DFT results

rev-vdW-DF2 predicts that an ordered monolayer of the carboxylic acid C8H8O2 (R-COOH → RCOO* + ½ H2, R = benzyl) on clean Pt(111) single-crystal surface (4.28 molecules per square nanometre, with 2 in the computational cell) (remark: this kind of calculation missed its lab check; such changes were mostly too negative) has a ΔΦ of -1.75 eV.
optB88-vdW on rev-vdW-DF2 geometries predicts that an ordered monolayer of the thiol C11H22S (R-SH → RS* + H*, R = undec-10-enyl, H* on a surface anion) on clean (1̄11) surface of monoclinic ZrO₂ (4.51 molecules per square nanometre, with 2 in the computational cell) (remark: this kind of calculation missed its lab check; such changes were mostly too negative; protons moved, so the layer isn't quite the equation's product) has a Φ_coated − Φ_uncoated (step in E_vac at zero band bending) of -0.35 eV.
rev-vdW-DF2 predicts that an ordered monolayer of the phosphonic acid C4H11O3P (R-PO(OH)2 → RPO3H* + ½ H2, R = butyl) on clean Re(0001) single-crystal surface (3.81 molecules per square nanometre, with 1 in the computational cell) (remark: this kind of calculation missed its lab check; such changes were mostly too negative) has a ΔΦ of -2.53 eV.
BEEF-vdW on rev-vdW-DF2 geometries predicts that an ordered monolayer of the carboxylic acid C7H6O2 (R-COOH → RCOO* + ½ H2, R = phenyl) on bare TiC(100) (4.29 molecules per nm², 2 per cell) (remark: this kind of calculation missed its lab check; such changes were mostly too negative) has a ΔΦ of -0.65 eV.
optB88-vdW on rev-vdW-DF2 geometries gives an ordered monolayer of the carboxylic acid C12H24O3 (R-COOH → RCOO* + ½ H2, R = 11-hydroxyundecyl) on clean Ir(111) single-crystal surface (4.49 molecules per square nanometre, with 2 in the computational cell) (remark: this kind of calculation missed its lab check; such changes were mostly too negative; noisy by about 0.05 eV) a ΔΦ of -2.26 eV.
BEEF-vdW on rev-vdW-DF2 geometries gives an ordered monolayer of the alkyne C10H18 (R-C≡CH → RCC* + ½ H2, R = octyl) on clean Ta(110) single-crystal surface (3.72 molecules per square nanometre, with 2 in the computational cell) (remark: this kind of calculation missed its lab check; such changes were mostly too negative) a ΔΦ of -0.93 eV.
optB88-vdW on rev-vdW-DF2 geometries gives an ordered monolayer of the sulfonic acid C6H6O3S (R-SO3H → RSO3* + H*, R = phenyl, H* on a surface anion) on bare AlN(101̄0) surface (3.24 molecules per square nanometre, with 1 in the computational cell) (remark: this kind of calculation missed its lab check; such changes were mostly too negative) a Φ_coated − Φ_uncoated (step in E_vac at zero band bending) of -1.57 eV.
r2SCAN+rVV10 on rev-vdW-DF2 geometries predicts that an ordered monolayer of the carboxylic acid C19H38O2 (R-COOH → RCOO* + ½ H2, R = octadecyl) on clean Ru(0001) single-crystal surface (5.29 molecules per square nanometre, with 1 in the computational cell) (remark: this kind of calculation missed its lab check; such changes were mostly too negative) has a ΔΦ of -1.82 eV.